{"formula": "InGaZnO₄ in the amorphous state", "case": "O atom (neighbours Ga at 1.82 Å (which has 4 O), Zn at 1.96 Å (5 O), Zn at 1.98 Å (4 O)), defect-free, quenched sample 8, rearranged to a lower-energy structure, broadened by 1 eV, energy axis aligned to the experimental ZnO peak", "xc": "r²SCAN with a full core hole", "remark": "not checked against measurements; a learned potential made the glass", "peak cross-section of the O K-edge absorption (1st of 4 peaks) [Mb]": 0.91, "peak cross-section of the O K-edge absorption (2nd of 4 peaks) [Mb]": 0.84, "peak cross-section of the O K-edge absorption (3rd of 4 peaks) [Mb]": 0.80, "peak cross-section of the O K-edge absorption (4th of 4 peaks) [Mb]": 0.47}